Calculated properties

Crystal  Case  Functional  Remark  Result
Ga vacancy point defect near the junction of GaN(0001) and Al0.5Ga0.5N lattice-coherent with it in the plane  GaN side of interface 1, the Ga-face (0001) of GaN facing Al0.5Ga0.5N, 1.0 Å in, 4 N neighbours  HSE06 hybrid DFT  one site in one model; the defect moves or rebonds away from this site; includes a wider rearrangement of the stack; this method missed its lab check  defect transition level (+3/0) above EV of GaN 0.82 eV; Ec − E(+3/0), GaN 2.40 eV; defect transition level (+3/0) above EV of Al0.5Ga0.5N 1.19 eV; Ec − E(+3/0), Al0.5Ga0.5N 2.96 eV
a-InGaO (In:Ga = 1:5)  O atom (bonded to 3 Ga; 2.65 Å from the defect) at an O vacancy (charge 0; the missing O was bonded to 3 Ga; nearest metals Ga at 1.4 Å, Ga at 1.7 Å, Ga at 2.1 Å, Ga at 3.1 Å and Ga at 3.6 Å)  r2SCAN meta-GGA  such values missed their lab check; a learned potential made the glass  C_Q(¹⁷O) 3.88 MHz; ηQ 0.84